DFT results

M-Ta3LiO8, negative charge carriers (e⁻)
functional: HSE06 with spin–orbit coupling
Seebeck coefficient α for a doping density of 1e+18/cm³ at 900 K: -722 μV K⁻¹
Seebeck coefficient α for a doping density of 1e+19/cm³ at 900 K: -523 μV K⁻¹
Seebeck coefficient α for a doping density of 1e+20/cm³ at 900 K: -326 μV K⁻¹
Seebeck coefficient α for a doping density of 1e+21/cm³ at 900 K: -136 μV K⁻¹

zirconium vanadium oxide ZrV3O9 [Cc]
functional: r2SCAN+U
closest V–O contact distance: 1.68 Å
closest Zr–O contact distance: 2.07 Å

CaBi2B4O10 [P-1]
functional: r2SCAN
Froehlich coupling parameter of the electron polaron: 5.95
effective LO phonon energy ħω_LO: 52 meV

barium azide [P2_1/m]
functional: r2SCAN
E_f: -0.2 eV/atom
measured: formation enthalpy -5.3 kcal/mol